DFT results

[scalar-relativistic PBE0] an isolated pair of neutral B and N atoms, lowest electronic state found, classical scattering by the repulsive part of the potential, by centre-of-mass energy (remark: not checked against measurements): transport cross section at 100 eV = 1.12 Å², transport cross section at 300 eV = 0.501 Å², transport cross section at 1000 eV = 0.174 Å², transport cross section at 3000 eV = 0.0550 Å²
[scalar-relativistic r2SCAN] isolated neutral Ga–Mo diatomic system, lowest-energy state found, classical scattering from the repulsive branch, as a function of c.m. collision energy (remark: not checked against measurements): transport cross section at 100 eV = 4.27 Å², transport cross section at 300 eV = 2.64 Å², transport cross section at 1000 eV = 1.43 Å², transport cross section at 3000 eV = 0.777 Å²
[scalar-relativistic PBE0] isolated neutral Si–Ca diatomic system, lowest-energy state found, classical scattering from the repulsive branch, as a function of c.m. collision energy (remark: not checked against measurements): transport cross section at 100 eV = 3.34 Å², transport cross section at 300 eV = 1.85 Å², transport cross section at 1000 eV = 0.791 Å², transport cross section at 3000 eV = 0.343 Å²
[scalar-relativistic r2SCAN] isolated neutral V–Sb diatomic system, lowest-energy state found, classical scattering from the repulsive branch, as a function of c.m. collision energy (remark: not checked against measurements): transport cross section at 100 eV = 4.62 Å², transport cross section at 300 eV = 2.82 Å², transport cross section at 1000 eV = 1.45 Å², transport cross section at 3000 eV = 0.754 Å²
[scalar-relativistic ωB97M-V] isolated neutral Cl–Cu diatomic system, lowest-energy state found, classical scattering from the repulsive branch, as a function of c.m. collision energy (remark: not checked against measurements): transport cross section at 100 eV = 2.99 Å², transport cross section at 300 eV = 1.80 Å², transport cross section at 1000 eV = 0.963 Å², transport cross section at 3000 eV = 0.459 Å²
[scalar-relativistic ωB97M-V] isolated neutral Pd–Cs diatomic system, lowest-energy state found, classical scattering from the repulsive branch, as a function of c.m. collision energy (remark: not checked against measurements): transport cross section at 100 eV = 5.33 Å², transport cross section at 300 eV = 3.55 Å², transport cross section at 1000 eV = 2.03 Å², transport cross section at 3000 eV = 1.10 Å²
[scalar-relativistic Hartree-Fock] isolated neutral O–Ge diatomic system, lowest-energy state found, classical scattering from the repulsive branch, as a function of c.m. collision energy (remark: not checked against measurements): transport cross section at 100 eV = 2.46 Å², transport cross section at 300 eV = 1.41 Å², transport cross section at 1000 eV = 0.659 Å², transport cross section at 3000 eV = 0.296 Å²
[scalar-relativistic PBE0] isolated neutral Ir–Bi diatomic system, lowest-energy state found, classical scattering from the repulsive branch, as a function of c.m. collision energy (remark: not checked against measurements): transport cross section at 100 eV = 6.10 Å², transport cross section at 300 eV = 4.09 Å², transport cross section at 1000 eV = 2.41 Å², transport cross section at 3000 eV = 1.39 Å²
[scalar-relativistic LDA] isolated neutral Ru–Ag diatomic system, lowest-energy state found, classical scattering from the repulsive branch, as a function of c.m. collision energy (remark: not checked against measurements): transport cross section at 100 eV = 4.81 Å², transport cross section at 300 eV = 3.12 Å², transport cross section at 1000 eV = 1.82 Å², transport cross section at 3000 eV = 1.00 Å²
[scalar-relativistic r2SCAN] isolated neutral Cu–Ba diatomic system, lowest-energy state found, classical scattering from the repulsive branch, as a function of c.m. collision energy (remark: not checked against measurements): transport cross section at 100 eV = 4.35 Å², transport cross section at 300 eV = 2.80 Å², transport cross section at 1000 eV = 1.59 Å², transport cross section at 3000 eV = 0.845 Å²
[scalar-relativistic MP2] isolated neutral Te–Bi diatomic system, lowest-energy state found, classical scattering from the repulsive branch, as a function of c.m. collision energy (remark: not checked against measurements): transport cross section at 100 eV = 6.23 Å², transport cross section at 300 eV = 4.08 Å²
[scalar-relativistic PBE0] isolated neutral Mg–As diatomic system, lowest-energy state found, classical scattering from the repulsive branch, as a function of c.m. collision energy (remark: not checked against measurements): transport cross section at 100 eV = 3.08 Å², transport cross section at 300 eV = 1.78 Å², transport cross section at 1000 eV = 0.884 Å², transport cross section at 3000 eV = 0.403 Å²